r²SCAN molecular dynamics run on NiAl (110) (bare starting surface, added chlorine coverage 4.3 nm⁻²), recoil ejection of Al from the surface, kick along the outward normal to the Al atom, which has 6 Al-Ni, 4 Al-Al and 1 Al-Cl bonds to the surface and lies 1.92 Å below the highest atom, 0.92 nm² cell at 0 K, one trajectory after a recoil of 9.264 eV finished: gain in potential energy (at 62.24 fs) = 5.35 eV, gain in potential energy (at 75.4 fs) = 5.83 eV, gain in potential energy (at 89.4 fs) = 6.07 eV, gain in potential energy (at 104.1 fs) = 6.06 eV, gain in potential energy (at 121.49 fs) = 6.19 eV, gain in potential energy (at 141.69 fs) = 6.46 eV
r²SCAN+rVV10 on rescaled r²SCAN geometries run on Ta5N6 (P63/mcm), F trapped at a vacancy of Ta, the lowest of the inequivalent Ta sites, F next to 2 Ta and 4 N, including the vacancy's formation, F taken from F2 gas, removed Ta referred to the pure element (remark: not checked against measurements; the real crystal is probably full of vacancies, unlike this ideal one; a site further from the vacancy may bind it more) finished: solution energy (without zero-point energy) = -0.43 eV, solution energy (with zero-point energy from r2SCAN) = -0.38 eV
r²SCAN run on 3C-SiC, Si-site Pt, total magnetic moment 1 μB for q = +1 and 2 μB for q = 0 (remark: the spin is unsure) finished: mass-weighted displacement ΔQ between the charge states (+1/0) = 0.70 amu^½ Å, largest displacement of an atom between the charge states (+1/0) = 0.05 Å
r²SCAN+rVV10//rev-vdW-DF2 run on reaction H2* → 2 H* on Ru(10-15) precovered with 1.2 cymene per nm², 1.69 nm² cell, cymene: p-cymene (remark: not checked against measurements; an adsorbed state may be short-lived; it may split as it lands) finished: reaction energy (each species adsorbed separately) = -1.15 eV
ωB97M-V/SMD//B3LYP-D4 run on HF2⁻-induced rupture of the Si–Si bond in the model silicon cluster SiH3-SiH3 in water, 4 additional explicit water molecules, 1 M etchant, associative mechanism (remark: this method missed its lab check) finished: Gibbs energy of the reactant complex relative to the separated reactants (25 °C) = 27.9 kJ/mol, Gibbs energy of the first transition state relative to the separated reactants (Si-F forms, 25 °C) = 70.8 kJ/mol, Gibbs energy of the first intermediate relative to the separated reactants (adduct, 25 °C) = 60.6 kJ/mol, Gibbs energy of the second intermediate relative to the separated reactants (with the bond broken and a new group on the center, 25 °C) = 86.9 kJ/mol, Gibbs energy of the third transition state relative to the separated reactants (2 H transfers, 25 °C) = 97.0 kJ/mol, Gibbs energy of the product complex relative to the separated reactants (25 °C) = -78.9 kJ/mol
r²SCAN+rVV10 run on a-SiOₓ (x = 1.75, Si40O70 model), one HF molecule, at one cell's bottleneck, in a ring of 8 Si and 7 O atoms, centred 2.09 Å from the nearest atom of the undisturbed glass, closest contact H to O 1.57 Å, at the transition state (remark: the glass is a bond-switching model; one of the path's saddles is unconfirmed, so the barrier may be too low) finished: harmonic wavenumber of the guest with the glass held still (highest mode) = 3430 cm-1, harmonic wavenumber of the guest with the glass held still (2nd highest mode) = 860 cm-1, harmonic wavenumber of the guest with the glass held still (3rd highest mode) = 650 cm-1, harmonic wavenumber of the guest with the glass held still (4th highest mode) = 330 cm-1, harmonic wavenumber of the guest with the glass held still (5th highest mode) = 180 cm-1
r²SCAN + Kubo-Greenwood on PBEsol geometries run on RuAl (Pm-3m), Ge randomly substituted for Al, Al-site fraction 24%, overall site fraction 11.8/100, no phonons, direction-averaged finished: residual resistivity = 4.4 μΩ cm, residual resistivity per defect concentration = 0.37 μΩ cm per % of sites
HSE06 run on magnesium-doped wurtzite ZnS (33.3% of cation sites), fully relaxed, single Zn32Mg16S48 SQS (remark: not checked against measurements) finished: electromechanical coupling kt² = 1.2 %
LAK on r²SCAN geometries run on a-GaZnO (Ga:Zn = 1:5), O atom (bonded to 4 Zn; 3.00 Å from the defect) at interstitial H (charge -1; as H on metal; nearest metals Zn at 1.6 Å, Ga at 1.7 Å, Ga at 3.1 Å, Zn at 3.2 Å and Zn at 3.4 Å) (remark: such values missed their lab check; a learned potential made the glass; usually not the lowest form at this charge; the sign means little, as η is near 1) finished: quadrupole coupling C_Q of ¹⁷O = 3.08 MHz
HSE06 run on cubic Y2O3 (Ia-3), Y-site Si adjacent to Y-site Si, charge +1, spin 1/2, on the Y site with 6 O at a mean 2.28 Å and the Y site with 6 O at a mean 2.28 Å, about C1 symmetry, nucleus: Y with 6 O at 2.25 to 2.81 Å, 3.82 Å from the atom with the most spin (remark: hardly checked against measurements for such a metal; this charge is never the stable one; the orbital term is left out, and may be large; the isotropic part lacks core polarization) finished: isotropic ⁸⁹Y hyperfine coupling a = -65.7 MHz, axial ⁸⁹Y hyperfine coupling b (A∥ = a + 2b) = -5.26 MHz
RPBE//r²SCAN+rVV10 run on amorphous SiO2 surface bearing 1.4 free OH groups per square nanometer, etch step (*O)Si(OH)3 + H2O(g) + H2O(g) → *OH + H2O(g) + Si(OH)4(g) (H2O breaking the last Si-O back bond, with a second H2O as the proton's relay; once the site has reacted with 2 H2O), reacting Si initially has O nearest neighbors at 1.62, 1.63, 1.63 and 1.64 Å and loses its bond to the one at 1.64 Å, 1.45 nm² cell (remark: r2SCAN+rVV10 missed its lab check on barriers; a higher saddle may lie on the way; one patch of a glass that a learned potential made; one site of one small amorphous model; the barrier may be largely the molecule's release from another site; the surface is metastable, as it has a lower form) finished: activation barrier (from the adsorbed state) = 2.05 eV, transition-state energy (relative to the separated reactants) = 0.84 eV, reverse barrier (from the adsorbed products) = 1.10 eV, overall barrier (largest rise from any state to a later one, desorption included) = 2.05 eV
PBEsol run on NH2/NH-terminated β-Si3N4(0001) (6.0 NH2 nm⁻², 6.0 NH nm⁻²), band of the scissor of NH2 bonded to Hf (mixed with the scissor of NH2 bonded to Hf and Si; 2 modes per cell) at the reacting site after the step N-HfCl(NH2)2* + NH3 → N-Hf(NH2)3* + HCl (earlier: HfCl4 binds at N-H and loses Cl as HCl, then NH3 replaces the grafted group's Cl with NH2, releasing HCl (twice)), cell area 1.5 nm² (remark: not checked against measurements; the product may have lower forms; rough, from few k-points) finished: infrared intensity (per cell, summed over both in-plane directions) = 77 km/mol